Calculated properties

| compound | symmetry | case | functional | remark | result |
|---|---|---|---|---|---|
| Sc8MnFeCu6 intermetallic | Fmmm | - | PBEsol+DMFT | - | largest persistent d-electron local moment in the paramagnet 2.951 μ_B; maximum short-time (τ = 0) d-shell moment 3.212 μ_B |
| Mn2Pt6Ni intermetallic | Fmmm | (0 0 1)-oriented surface, film thickness 5.8 Å | DFT-PBEsol | not the ground state | surface energy per unit area 2.35 J/m^2 |
| In5Te2Se2S | R3m | Cl substituting for S, 1 in 4 | DFT-HSE06 | doubtful | substitutional energy -0.41 eV |
| Al4 As5 In4 P3 | Cm | neutral indium vacancy defect (Vac_In) (site 4 of 4), 32-atom supercell, referenced to the pure elements | DFT-HSE06 | doubtful: it includes the strain energy of another functional's geometry | formation energy E_f 4.38 eV |
| In5AlAs6 | R3 | - | DFT-HSE06 | - | calculated widest DOS gap near the Fermi level EF 0.781 eV; calculated energy of the lowest unoccupied state relative to the highest occupied state 0.781 eV |
| barium palladium aluminum silicide BaPdAlSi2 | I-4m2 | lanthanum at the barium position (La_Ba), 1 in every 5 substituted | DFT-r2SCAN | - | density of states N(E) averaged over approximately EF ± 0.4 eV 0.239 states/eV per atom |
| scandium tantalum niobium germanide Sc2TaNbGe2 | - | film with its surfaces parallel to the (001) planes, around 15 angstroms thick, outermost scandium swapped out for titanium | DFT-PBEsol | - | density of states N(E) averaged over approximately EF ± 0.2 eV 1.081 states/eV per atom; spin polarization near the Fermi level 14.65 %; maximum local spin moment 0.437 μ_B |
| Pd2Au3In8 intermetallic | Cmmm | - | WC | doubtful: it includes the strain energy of another functional's geometry | formation energy -0.30 eV atom⁻¹ |